Simulation summary

When an O atom (in O3; bonded to 2 O) of reacted O3 (turned into CH3O3 (with CH3 from the slab, on Si)) on amorphous SiO₂ with surface densities of 2.1 OSi(CH3)3 and 2.1 OH per nm² (coverage 0.69 per nm²) is calculated with r²SCAN on r²SCAN+rVV10 geometries (remark: one small patch, and a learned potential made the glass; the surface is metastable, as it has a lower form; other products may be lower; less sure, as electrons probably drifted into a level that the hole pulls down), the Bader charge of O with the core hole (hole charge included) is 0.03 e and the number of electrons gained by the adsorbate on core-hole formation from Bader analysis, which overestimates the charge transfer is 0.40.